DFT results

Within HSE12, Nb₄Se₃S₅ (No. 8) (remark: doubtful: it includes the strain energy of another functional's geometry) is found to have an E_mix (ref. NbSe₂ and NbS₂, both P3̄m1) of -1.897 meV atom⁻¹.